Calculated properties

formula  symmetry  method  remark  ΔH_f [eV/atom]
AlCuO4Sn  Imma, #74  PBEsol  doubtful: it includes the strain energy of another functional's geometry  -1.66